Computed values

crystal, space group, system, functional, remark, result
filled β-Mn-type Mo3Ni2N, -, -, r²SCAN, "doubtful: the average over energy may be far from the value at the Fermi level itself, and can even change the other way", mean density of states in a window of roughly ±0.4 eV centred on E_F 0.604 states/eV per atom
Sr2Au2Sb, "C2/m, no. 12", "neutral Au interstitial, 30-atom simulation cell", r²SCAN, -, maximum host-atom displacement Δr_max 0.957 Å